DFT results

Formula, Symmetry, System, Functional, Remark, Result
rhombohedral ordered Cd0.4Zn0.6S, R3m, (11-20) in-plane biaxial strain of -3%, Stillinger-Weber (force field), -, "energy relative to the unstrained cell 19.60 meV/atom; mean in-plane stress, positive in tension -5.016 GPa"
rhombohedral Ba2BiTaO6, R-3, "uniaxially strained by +2% along [0001], zero transverse strain", PBEsol, -, "energy relative to the unstrained cell 3.176 meV/atom; uniaxial stress, positive in tension 3.492 GPa"
orthorhombic ordered PtGe0.5Si0.5, Pmc2_1, +1.5% [100]/[001] shear strain, MACE-MPA-0 (machine-learned potential), -, energy relative to the unstrained cell 0.517 meV/atom; shear stress 0.689 GPa
η-AuSn4, Ccce, -2.25% biaxial strain in the (001) plane, r²SCAN, doubtful, energy relative to the unstrained cell 9.003 meV/atom
orthorhombic LiScSTe, Pmm2, (001) in-plane biaxial strain of -2%, PET-OMat-S (machine-learned potential), -, "energy relative to the unstrained cell 6.973 meV/atom; mean in-plane stress, positive in tension -2.459 GPa"
cubic carbon, Fd-3m, "+3.6% (001) biaxial strain, out-of-plane dimension fixed", SCC-DFTB (tight binding), -, "energy relative to the unstrained cell 56.75 meV/atom; mean in-plane stress, positive in tension 40.88 GPa"
tetragonal KLi2BN2, I4/mmm, (110) in-plane biaxial strain of +0.5%, LDA, -, "energy relative to the unstrained cell 0.189 meV/atom; mean in-plane stress, positive in tension 0.807 GPa"
TiMn2, P63/mmc, +2% biaxial strain in the (0001) plane, SevenNet-0 (machine-learned potential), -, "energy relative to the unstrained cell 6.423 meV/atom; mean in-plane stress, positive in tension 3.982 GPa"